compound & symmetry & method & ΔE$_f$ [eV atom⁻¹] \\
\hline
BiZr2O2 & I4/mmm & r2SCAN & -2.37 \\
SrZnMn(PO4)2 & P-1 & r2SCAN+U & -2.64 \\
SiAsS & P-1 & r2SCAN+D4 & -0.37 \\
CoPd5 & C2/m & r2SCAN & -0.01 \\
Sr$_3$Nb$_2$O$_7$ & Cmcm & r2SCAN & -3.07 \\
Ni$_2$Ru & C2/m & r2SCAN & 0.11 \\
BaGa$_2$Sb$_2$O$_7$ & R32 & r2SCAN+rVV10 & -2.06 \\
CaNb$_2$O$_4$ & Pbcm & HSE06 & -2.77 \\